Computed values

Within LAK ΔSCF on r2SCAN geometries, a Zn atom (neighbours O at 1.96, 1.96 and 2.15 Å; H at 1.73 Å; nearest metal Zn at 2.63 Å; 1.73 Å from the defect) at an O vacancy with one H 4.3 Å away (charge +1; as H on metal; the missing O was bonded to 2 In and 1 Ga; the metals nearest to the vacant site are Ga at 1.9 Å, In at 2.4 Å, In at 2.9 Å, Zn at 3.3 Å and Zn at 4.0 Å) in reduced-density amorphous InGaZnO4 (ρ = 4.75 g cm⁻³) (remark: not checked against measurements; a learned potential made the glass; without the cell's charged background, about 0.2 eV higher per unit of positive charge) is found to have a Zn 2p core-level binding energy shift relative to the Zn average in the defect-free film of 0.61 eV.
The nearest metal to an H on metal at an O vacancy holding one H (charge -1; with two electrons trapped on metals) in amorphous In-Ga-Zn oxide (In:Ga:Zn = 1:4:1) was studied in LAK ΔSCF on r2SCAN geometries (remark: not checked against measurements; a learned potential made the glass; without the cell's charged background, about 0.2 eV higher per unit of positive charge; some sites may ionize in a larger cell; some sites include a lasting rearrangement of the glass; most sites are probably less stable than at charge +1), where its ΔE_B(Zn 2p) relative to the Zn average in the defect-free film (minimum of 6 Zn sites) equals -0.65 eV, its Zn 2p BE shift vs. the defect-free film's Zn mean (highest of 6 sites occupied by Zn) equals 0.55 eV, its Zn 2p core-level shift (CLS) from the mean Zn 2p binding energy of the defect-free film, averaged over the 3 sites with 3 O and 1 H nearest neighbours equals 0.07 eV and its Zn 2p core-level shift (CLS) from the mean Zn 2p binding energy of the defect-free film, averaged over the 3 sites with 4 O and 1 H nearest neighbours equals -0.08 eV.
Within r2SCAN ΔSCF, a Zn atom (neighbours O at 1.95, 1.99, 2.04 and 2.07 Å; nearest metal Zn at 2.81 Å; 2.44 Å from the defect) at interstitial H (charge +1; as a hydroxyl; nearest metals Zn at 2.4 Å, Zn at 2.4 Å, Zn at 2.5 Å, Zn at 2.5 Å and In at 3.0 Å) in amorphous InZnO_x (In/Zn = 1/3) (remark: not checked against measurements; a learned potential made the glass; includes a lasting rearrangement of the glass; without the cell's charged background, about 0.2 eV higher per unit of positive charge) is found to have a Zn 2p core-level binding energy shift relative to the Zn average in the defect-free film of 0.11 eV.
Within LAK ΔSCF on r2SCAN geometries, a Zn atom (neighbours O at 1.94, 1.96 and 2.01 Å; H at 1.66 Å; nearest metal Zn at 2.58 Å; 1.66 Å from the defect) at interstitial H (charge -1; as H on metal; nearest metals Zn at 1.7 Å, Zn at 1.7 Å, Zn at 2.6 Å, Zn at 2.7 Å and Zn at 2.9 Å) in amorphous In-Zn oxide (In:Zn = 1:2) (remark: not checked against measurements; a learned potential made the glass; usually not the lowest form at this charge; includes a lasting rearrangement of the glass; without the cell's charged background, about 0.2 eV higher per unit of positive charge) is found to have a Zn 2p core-level binding energy shift relative to the Zn average in the defect-free film of 0.08 eV.
Within r2SCAN ΔSCF, a Zn atom (with a share of the trapped electrons; neighbours O at 1.95, 2.02 and 2.02 Å; nearest metal In at 2.55 Å; 4.16 Å from the defect) at interstitial H (charge -1; as a hydroxyl; nearest metals Zn at 2.4 Å, Zn at 2.4 Å, Zn at 2.7 Å, Zn at 2.7 Å and Zn at 3.0 Å) in amorphous InZnO_x (In/Zn = 1/5) (remark: not checked against measurements; a learned potential made the glass; it may ionize in a larger cell; metals trap two of the electrons, and in HSE06 such forms are almost never as stable as charge +1; includes a lasting rearrangement of the glass; without the cell's charged background, about 0.2 eV higher per unit of positive charge) is found to have a Zn 2p core-level binding energy shift relative to the Zn average in the defect-free film of -0.14 eV.
A Zn atom (neighbours O at 1.91, 1.95 and 2.00 Å; H at 1.71 Å; nearest metal Ga at 2.82 Å; 1.71 Å from the defect) at an O vacancy holding one H (charge -1; as H on metal; the missing O was bonded to 2 In and 2 Zn; nearest metals Zn at 1.8 Å, In at 1.9 Å, In at 1.9 Å, Zn at 2.5 Å and Zn at 3.1 Å) in a-In–Ga–Zn–O with cation ratio In:Ga:Zn = 5:1:6 was studied in LAK ΔSCF on r2SCAN geometries (remark: not checked against measurements; a learned potential made the glass; the structure isn't a minimum in HSE06; metals trap two of the electrons, and in HSE06 such forms are almost never as stable as charge +1; without the cell's charged background, about 0.2 eV higher per unit of positive charge), where its Zn 2p core-level binding energy shift relative to the Zn average in the defect-free film equals 0.44 eV.